Computed values

LaLuW3O12 (Cc)
functional: BEEF-vdW
mean electron mass: 2.64 m_e

La2SbTe3 (P4/nmm), (100) surface, 6.6 Å film
functional: HSE06
density of states within about 0.2 eV of the Fermi level: 0.418 states/eV per atom